Calculated properties

DFT-LDA gives Rb2CaMgF6 (Fm-3m) a GH of 41.17 GPa, a Young's modulus (Voigt–Reuss–Hill average) of 104.6 GPa, a second-order elastic constant C11 of 152.3 GPa, a second-order elastic constant C12 of 37.83 GPa and a second-order elastic constant C44 of 32.95 GPa.
GGA-PBEsol gives ordered HgS0.25Se0.5Te0.25 (P3m1) a GH of 13.46 GPa, a Young's modulus (Voigt–Reuss–Hill average) of 37.02 GPa, a second-order elastic constant C11 of 67.80 GPa, a second-order elastic constant C12 of 43.09 GPa, a second-order elastic constant C13 of 35.14 GPa and a second-order elastic constant C33 of 81.39 GPa.
SevenNet-l3i5 (machine-learned potential) predicts that Zr2CAs (P6_3/mmc) has a GH of 74.47 GPa, a Young's modulus (Voigt–Reuss–Hill average) of 191.9 GPa, a second-order elastic constant C11 of 240.5 GPa, a second-order elastic constant C12 of 99.85 GPa, a second-order elastic constant C13 of 116.6 GPa and a second-order elastic constant C33 of 213.3 GPa.
MACE-MPA-0 (machine-learned potential) gives Sc2CdO4 (R3m) a GH of 37.56 GPa, a Young's modulus (Voigt–Reuss–Hill average) of 103.1 GPa, a second-order elastic constant C11 of 203.6 GPa, a second-order elastic constant C12 of 126.0 GPa, a second-order elastic constant C13 of 86.19 GPa and a second-order elastic constant C33 of 205.9 GPa.
PET-OMAD-S (machine-learned potential) gives ordered Ba0.5Sr0.5Ru2GeAs0.5P0.5 (Amm2) a GH of 56.17 GPa, a Young's modulus (Voigt–Reuss–Hill average) of 137.0 GPa, a maximum zone-centre vibrational frequency of the computational cell of 379.0 cm-1, a formation energy referenced to the Amm2 phases of Sr2Ru4Ge2AsP and Ba2Ru4Ge2AsP of 11.58 meV/atom, a ν (Hill average) of 0.220 and an isotropic aggregate VP of 4.526 km/s.
GGA-PBEsol predicts that BaP (C2/m) has a GH of 19.10 GPa, a Young's modulus (Voigt–Reuss–Hill average) of 49.33 GPa, a ν (Hill average) of 0.291, an isotropic aggregate VP of 3.695 km/s, a transverse acoustic velocity vT in polycrystalline form of 2.005 km/s and a Debye temperature from elastic constants of 215.8 K.
PET-OMAD-S (machine-learned potential) predicts that ordered Cd0.2Hg0.8S0.2Se0.8 (I-4m2) has a GH of 13.85 GPa, a Young's modulus (Voigt–Reuss–Hill average) of 38.13 GPa, a second-order elastic constant C11 of 76.83 GPa, a second-order elastic constant C12 of 32.06 GPa, a second-order elastic constant C13 of 46.84 GPa and a second-order elastic constant C33 of 60.42 GPa.
SevenNet-0 (machine-learned potential) predicts that NbTa2 (Fd-3m) has a GH of 32.32 GPa, a Young's modulus (Voigt–Reuss–Hill average) of 90.93 GPa, a second-order elastic constant C11 of 204.7 GPa, a second-order elastic constant C12 of 141.3 GPa, a second-order elastic constant C44 of 32.73 GPa and a maximum zone-centre vibrational frequency of the computational cell of 149.9 cm-1.
MACE-MPA-0 (machine-learned potential) gives Ca2Zn3STe4 (R3m) a GH of 11.58 GPa, a Young's modulus (Voigt–Reuss–Hill average) of 31.51 GPa, a second-order elastic constant C11 of 55.64 GPa, a second-order elastic constant C12 of 27.31 GPa, a second-order elastic constant C13 of 24.19 GPa and a second-order elastic constant C33 of 77.94 GPa.
SevenNet-0 (machine-learned potential) gives Ta5VCN5 (P3m1) a GH of 115.7 GPa, a Young's modulus (Voigt–Reuss–Hill average) of 308.9 GPa, a second-order elastic constant C11 of 478.4 GPa, a second-order elastic constant C12 of 211.2 GPa, a second-order elastic constant C13 of 191.7 GPa and a second-order elastic constant C33 of 683.0 GPa.
GGA-PBEsol gives Be4SO3 (Cm) a GH of 99.61 GPa, a Young's modulus (Voigt–Reuss–Hill average) of 246.2 GPa, a maximum zone-centre vibrational frequency of the computational cell of 871.5 cm-1, a formation energy referenced to the P63mc phases of BeO and BeS of 271.2 meV/atom, a ν (Hill average) of 0.236 and an isotropic aggregate VP of 10.14 km/s.
PET-OMAD-S (machine-learned potential) predicts that MgTiAg4 (Cmmm) has a GH of 32.93 GPa, a Young's modulus (Voigt–Reuss–Hill average) of 89.43 GPa, a ν (Hill average) of 0.358, an isotropic aggregate VP of 4.222 km/s, a transverse acoustic velocity vT in polycrystalline form of 1.988 km/s and a Debye temperature from elastic constants of 260.4 K.
PET-OMAD-S+D3(BJ) (machine-learned potential) gives Ag2ZnSnS3Se (Cm) a GH of 15.57 GPa, a Young's modulus (Voigt–Reuss–Hill average) of 43.26 GPa, a ν (Hill average) of 0.390, an isotropic aggregate VP of 4.005 km/s, a transverse acoustic velocity vT in polycrystalline form of 1.703 km/s and a Debye temperature from elastic constants of 203.8 K.
PET-OMAD-S (machine-learned potential) gives LaMo2Si2C (P4/mmm) a GH of 90.14 GPa, a Young's modulus (Voigt–Reuss–Hill average) of 227.5 GPa, a second-order elastic constant C11 of 349.6 GPa, a second-order elastic constant C12 of 81.37 GPa, a second-order elastic constant C13 of 84.95 GPa and a second-order elastic constant C33 of 248.8 GPa.
GGA-PBEsol predicts that ordered Ba2.5Sr0.5BPO3 (P-6m2) has a GH of 30.30 GPa, a Young's modulus (Voigt–Reuss–Hill average) of 75.30 GPa, a maximum zone-centre vibrational frequency of the computational cell of 1205 cm-1, a formation energy referenced to the P63/mmc phases of Sr3BPO3 and Ba3BPO3 of 0.392 meV/atom, a ν (Hill average) of 0.243 and an isotropic aggregate VP of 4.344 km/s.
PET-OMat-S (machine-learned potential) predicts that Ta3MoO6 (R3) (remark: doubtful: the cell is unstable against strain in DFT) has a GH of 33.05 GPa, a Young's modulus (Voigt–Reuss–Hill average) of 94.44 GPa, a second-order elastic constant C11 of 230.1 GPa, a second-order elastic constant C12 of 219.6 GPa, a second-order elastic constant C13 of 192.7 GPa and a second-order elastic constant C33 of 329.8 GPa.
PET-OMAD-S (machine-learned potential) gives BaCa2Bi2 (P-3m1) a GH of 14.91 GPa, a Young's modulus (Voigt–Reuss–Hill average) of 37.82 GPa, a second-order elastic constant C11 of 47.01 GPa, a second-order elastic constant C12 of 19.32 GPa, a second-order elastic constant C13 of 20.72 GPa and a second-order elastic constant C33 of 32.82 GPa.
MACE-MPA-0 (machine-learned potential) predicts that NbMo3C2N2 (P-3m1) has a GH of 117.9 GPa, a Young's modulus (Voigt–Reuss–Hill average) of 318.4 GPa, a second-order elastic constant C11 of 505.1 GPa, a second-order elastic constant C12 of 236.6 GPa, a second-order elastic constant C13 of 271.4 GPa and a second-order elastic constant C33 of 660.7 GPa.
PET-OMat-S (machine-learned potential) gives ordered Mg3Al0.5Ga0.5 (P4/mmm) a GH of 18.38 GPa, a Young's modulus (Voigt–Reuss–Hill average) of 46.75 GPa, a second-order elastic constant C11 of 52.28 GPa, a second-order elastic constant C12 of 26.20 GPa, a second-order elastic constant C13 of 24.29 GPa and a second-order elastic constant C33 of 53.51 GPa.
GGA-PBEsol gives Mg4ZnTe5 (R3m) a GH of 12.98 GPa, a Young's modulus (Voigt–Reuss–Hill average) of 34.98 GPa, a second-order elastic constant C11 of 58.49 GPa, a second-order elastic constant C12 of 28.61 GPa and a second-order elastic constant C13 of 26.19 GPa.
PET-OMAD-S (machine-learned potential) predicts that BeCu2SiTe4 (I-42m) has a GH of 29.14 GPa, a Young's modulus (Voigt–Reuss–Hill average) of 75.12 GPa, a second-order elastic constant C11 of 84.45 GPa, a second-order elastic constant C12 of 45.92 GPa, a second-order elastic constant C13 of 46.43 GPa and a second-order elastic constant C33 of 88.09 GPa.
GGA-PBEsol gives RbLi2F3 (Immm) a GH of 17.29 GPa, a Young's modulus (Voigt–Reuss–Hill average) of 46.39 GPa, a second-order elastic constant C11 of 75.99 GPa, a second-order elastic constant C12 of 73.63 GPa and a second-order elastic constant C13 of 15.27 GPa.
PET-MAD-S 1.6+D3(BJ) (machine-learned potential) predicts that BaSe2Te (Cc) (remark: doubtful: it relaxed to a cell whose proportions differ from the given one's by over 8%) has a GH of 8.92 GPa, a Young's modulus (Voigt–Reuss–Hill average) of 23.45 GPa, a ν (Hill average) of 0.315, an isotropic aggregate VP of 2.620 km/s, a transverse acoustic velocity vT in polycrystalline form of 1.362 km/s and a Debye temperature from elastic constants of 136.8 K.
PET-MAD-S 1.6 (machine-learned potential) gives TaVIr6Al4 (I4/mmm) a GH of 125.2 GPa, a Young's modulus (Voigt–Reuss–Hill average) of 316.2 GPa, a maximum zone-centre vibrational frequency of the computational cell of 402.3 cm-1, a formation energy referenced to the P4/mmm phases of TaIr3Al2 and VIr3Al2 of -3.199 meV/atom, a ν (Hill average) of 0.263 and an isotropic aggregate VP of 5.134 km/s.